First-principles data

When CsSn₂Br₅ (No. 140) is calculated with r²SCAN+rVV10, the Vzz at the Cs nucleus is 0.67 ×10²¹ V/m², the Cs-site field-gradient asymmetry parameter is 0.00, the unsigned quadrupole coupling constant (QCC) of Cs is 0.056 MHz, the highest NQR transition frequency for Cs is 0.012 MHz, the Vzz at the Sn nucleus is 13.3 ×10²¹ V/m² and the Sn-site field-gradient asymmetry parameter is 0.66.